## Sb2SeTe2 (R3m), sheet, 2 layers
PET-OMat-S+D3(BJ) (machine-learned potential) results
cleavage energy E_cl: 0.41 J m-2

## RuZrN2 (No. 166), (11-20) face, film thickness 6.6 Å
PBEsol results
remark: doubtful: it includes the strain energy of another functional's geometry
E_surf: 2.94 J m-2

## vanadium(V) oxide (No. 62)
PBE results
lattice constant a: 8.623 Å
unit-cell edge length b: 6.505 Å
cell parameter along the c axis: 7.735 Å

## L12 AuAg3 (No. 221)
MACE-MPA-0 (machine-learned potential) results
ΔE_f: -0.04 eV/atom

## Zn2MgO3 (No. 8)
PBE+D3(BJ) results
remark: doubtful: it includes the strain energy of another functional's geometry
ΔE_f: -1.85 eV/atom

## ordered MoS0.5Se1.5 (No. 8), sheet, N = 2 layers
PBE+D3(BJ) results
remark: doubtful
CBM effective mass: 0.71 m₀

## BeHgZnTe3 (Cm), (010) surface, 8.5 Å film
PBE+D3(BJ) results
E_vac − E_VBM: 5.13 eV

## TiHfGe2Si2 (No. 5)
PBE results
average volume per atom: 16.2 Å^3/atom

## PtTe (No. 166), neutral platinum-on-tellurium antisite, tellurium-rich, 28 atoms/cell
PBEsol results
remark: doubtful
E_f: 2.96 eV

## ZnHgCdTe3 (No. 44)
PBE results
remark: doubtful: the gap is so narrow that the bands may be crossed or inverted
theoretical energy gap: 0.12 eV

## ordered Ta0.5Nb0.5N (No. 38), (100) face, film thickness 13.3 Å
HSE06 results
theoretical energy gap: 0.00 eV

## gallium antimonide, zinc on the gallium site, substitution level 1/16
PET-OMat-S (machine-learned potential) results
energy of substitution: 0.21 eV